DFT results

Task: estimate the DFT (r2SCAN) result for orthorhombic GdScO$_3$.
Answer: largest spin moment on one atom 6.917 μB

Q: What does v2-sregTM give for OsHCl6 (C2/m) (at 2 GPa)?
A: The largest spin moment on one atom is 1.763 μB.